Simulation summary

[DFT (r2SCAN)] WIr (space group Pnma): K0 = 357 GPa
[r2SCAN+rVV10] Bi2IrO5 (space group C2/c): mass per unit volume = 10.42 g/cc, ΔE vs. competing phases = 84 meV atom⁻¹, cohesion energy = 4.50 eV atom⁻¹
[hybrid DFT (HSE06)] Fe2VO5 (space group C2/c): computed bandgap energy = 1.3 eV
[r2SCAN+rVV10] Mn3Se2S (space group P-6m2): computed minimum direct energy gap = 1.64 eV